Calculated properties

LAK + Landauer transport run on Σ49 (853)[-111] symmetric tilt grain boundary in bcc Mo (remark: the same calculation in r2SCAN missed its lab check) finished: area-specific resistance = 0.868 fΩ m², average probability of electron reflection = 49.9 %, G/A (Landauer) = 0.5745 ×10¹⁵ S/m²
r²SCAN run on a-In-Ga-O (In:Ga = 1:1) containing an F_i defect, at a site where it rests at charge -1 as a fluoride ion, with F bonded to Ga at 1.97 Å, In at 2.24 Å, Fermi level at the conduction band minimum, against ½F2 (remark: a learned potential made the glass; not checked against measurements; one site in one model) finished: formation energy at charge -1 = -3.14 eV
optB86b-vdW run on 3-layer stack of H-MoTe2 in AbA BcB CbC stacking, sites lettered from the bottom, anions in capitals (remark: not checked against measurements) finished: lattice constant (fixed at the monolayer value) = 3.518 Å, per-interface interlayer cohesive energy = 25.47 meV/Å^2, ΔV (top vacuum − bottom vacuum) = -56.9 mV, vertical 2D polarization (up is positive) = -0.504 pC/m
scalar-relativistic CCSD(T) run on an isolated pair of neutral Tc and Ta atoms, lowest electronic state found, relative to the separate atoms (remark: not checked against measurements; lacks spin-orbit coupling, which matters here) finished: pair potential V(r) at r = 1.2 Å = 71.58 eV, pair potential V(r) at r = 1.6 Å = 1.625 eV, pair potential V(r) at r = 1.8 Å = -4.213 eV
B2GP-PLYP-D3(BJ)//ωB97X-D3(BJ) run on the gas-phase ion-pair formation e⁻ + BHEt2 → BHEt⁺ + C2H5⁻ + e⁻ (remark: not checked against measurements) finished: thermochemical reaction threshold ΔE(0 K) = 11.33 eV
r²SCAN run on amorphous InGaZnO4, H atom (neighbours Zn at 1.75 Å (which has 3 O), In at 2.13 Å (5 O); nearest O at 2.59 and 2.70 Å; H at 1.91 Å) at an O vacancy holding two H (charge +1; as two H on metals; the missing O was bonded to 3 In and 1 Zn; nearest metals Zn at 1.7 Å, In at 2.3 Å, In at 2.3 Å, In at 2.5 Å and Zn at 3.0 Å) (remark: a learned potential made the glass; the structure isn't a minimum in HSE06; this form is never the stable one in HSE06) finished: one-third of the trace of the ¹H hyperfine tensor = 528 MHz, principal value of A(¹H) with the smallest magnitude = 526 MHz, ¹H hyperfine interaction along the principal axis of second-strongest coupling = 528 MHz, ¹H A-tensor principal value (largest by absolute value) = 531 MHz
rev-vdW-DF2 run on CH3NCH2 adsorbed on the Si-terminated HfSi(210) surface (b < c < a) finished: zero-point energy change on adsorption (ΔZPE) = 0.03 eV, Bader net charge Q_ads = -1.17 e, ΔWF on adsorption, 1.07 nm² per adsorbate = -0.51 eV, highest harmonic vibrational frequency of the adsorbate = 3013 cm⁻¹
PBEsol run on o-HfO2 (Pca21) with 12.5 cation % Al filled layer by layer into adjacent cation planes stacked along [001] and compensating vacancies at 3.12% of the O positions, stress-free, Hf28Al4O62 cell, single domain, axis 1 the long one and 3 along the polarization as counted from fluorite (remark: not checked against measurements) finished: stiffness coefficient C44 = 61 GPa, stiffness coefficient C55 = 41 GPa, stiffness coefficient C66 = 97 GPa
r²SCAN run on amorphous multicomponent oxide with In, Ga and Zn cations in a mole ratio of 2:1:3, O atom (bonded to 1 In, 1 Ga and 1 Zn; 3.82 Å from the defect) at an O vacancy (charge 0; the missing O was bonded to 1 In and 2 Zn; nearest metals In at 1.2 Å, Zn at 2.3 Å, Zn at 2.4 Å, In at 3.0 Å and Zn at 3.1 Å) (remark: not checked against measurements; a learned potential made the glass; includes a lasting rearrangement of the glass; with the core hole its sign may differ) finished: initial-state chemical shift of the O 1s binding energy from its mean in the defect-free film = -0.10 eV, initial-state oxygen 1s core-electron binding energy minus that of the same atom without the defect = 0.13 eV
PBE0-D3(BJ)//ωB97X-D3(BJ) run on gas-phase dissociative electron attachment e⁻ + SiMe(OMe) → Si(OMe) + CH3⁻ (remark: not checked against measurements) finished: thermochemical reaction threshold ΔE(0 K) = 3.14 eV
CCSD(T)//PBE0-D3(BJ) run on gas-phase reaction AlH2(OMe) → AlH + MeOH (remark: not checked against measurements) finished: enthalpy change of the reaction at 298 K = 250.0 kJ mol⁻¹
B2GP-PLYP-D3(BJ)//ωB97X-D3(BJ) run on H atom elimination from C3H6 upon gas-phase electron capture to leave the CH3CHCH⁻ anion, parent molecule: propene (remark: not checked against measurements) finished: thermochemical reaction threshold ΔE(0 K) = 3.99 eV
BEEF-vdW on rev-vdW-DF2 geometries run on surface-hydroxylated alpha-Al2O3(0001) with bridged OH groups at an areal density of 15.3 nm⁻², ordered monolayer of the aminosilane C14H16F17NSi (O-H* + R-SiMe2(NMe2) → O-SiMe2R* + HNMe2, R = 1H,1H,2H,2H-perfluorodecyl), 2.04 molecules per nm², 2 per cell (remark: this kind of calculation missed its lab check; such changes were mostly too negative) finished: WF shift vs. uncoated substrate (flat-band vacuum-level step) = 1.02 eV
r²SCAN run on zinc-blende gallium(III) arsenide, interstitial Ge (Ge(i)) diffusion, path: the lowest for long-range travel, charge +2 (remark: this method missed its lab check) finished: ΔP_min, lowest principal value of the transition-state elastic dipole tensor less the orientational average of the ground-state one (P > 0 for expansion) = -0.9 eV, middle eigenvalue of ΔP = P_saddle − ⟨P_ground state⟩, with ⟨ ⟩ the average over orientations (positive for lattice expansion) = 2.2 eV, largest eigenvalue of ΔPij = Pij(saddle) − ⟨Pij(ground state)⟩ averaged over orientations (positive for lattice expansion) = 11.2 eV
ωB97X-D3(BJ) run on gaseous BuPO3H2⁻, doublet, anion of: butylphosphonic acid (remark: more diffuse functions might bind the anion more; the ion is at best metastable) finished: Hirshfeld spin population of the CH3 fragment = 0.00, lowest Hirshfeld spin population among the CH2 groups = 0.02, highest Hirshfeld spin population among the CH2 groups = 0.16, P Hirshfeld spin population = 0.18, Hirshfeld spin population of each OH fragment = 0.30, Hirshfeld atomic spin population of the O with no bonded H neighbors = 0.01
r²SCAN run on excess hydrogen atom in a-Ir45Ta55, in one cell, at the most stable site, with nearby atoms Ta 1.90, Ta 1.96, Ta 2.09, Ta 2.11 Å away (remark: a learned potential made the glass) finished: q_Bader(H) = -0.61 e, approximate partial atomic volume of hydrogen = 1.4 Å³, Δr_max over all host atoms (found for Ir) = 0.12 Å